Simulation summary

formula; symmetry; case; method; result
trirutile-type MgTa2O6(0 0 1) slab; -; 4.6 Å thick film; GGA-PBEsol; "mean distance to the nearest neighbour 1.873 Å; distance between the film's outermost nuclei 4.080 Å; shortest distance between two atoms 1.821 Å"
WZ InAs(10-10) slab; -; 14.9 Å thick film; GGA-PBEsol; "mean distance to the nearest neighbour 2.613 Å; distance between the film's outermost nuclei 13.00 Å; shortest distance between two atoms 2.552 Å"
rhombohedral YAlO3(11-20) slab; R-3c, No. 167; 10.5 Å thick film; GGA-PBEsol; "mean distance to the nearest neighbour 1.932 Å; distance between the film's outermost nuclei 9.763 Å; shortest distance between two atoms 1.817 Å"
trigonal CoPdNi(11-20) slab; P3m1, No. 156; 5.2 Å thick film; GGA-PBEsol; "mean distance to the nearest neighbour 2.385 Å; distance between the film's outermost nuclei 4.117 Å; shortest distance between two atoms 2.311 Å"
Bi; -; film, in (11-20) orientation,, thickness ~9 Å, Sn replacing the outermost Bi atoms; GGA-PBEsol; "mean distance to the nearest neighbour 3.053 Å; height between the outermost atoms 6.463 Å; distance from a replaced site to the nearest atom of the rest of the film 3.053 Å"
orthorhombic TiSiO4(0 1 0) slab; Cmmm, No. 65; 6.4 Å thick film; GGA-PBE; "mean distance to the nearest neighbour 1.798 Å; distance between the film's outermost nuclei 5.742 Å; shortest distance between two atoms 1.695 Å"
monoclinic ZnGeN2(0 1 0) slab; P21/c, No. 14; 15.9 Å thick film; GGA-PBEsol; "mean distance to the nearest neighbour 1.882 Å; distance between the film's outermost nuclei 14.50 Å; shortest distance between two atoms 1.762 Å"
tetragonal Ca4ZnO5(1 1 0) slab; I4/m, No. 87; 21.1 Å thick film; GGA-PBE; "mean distance to the nearest neighbour 2.254 Å; distance between the film's outermost nuclei 19.83 Å; shortest distance between two atoms 2.049 Å"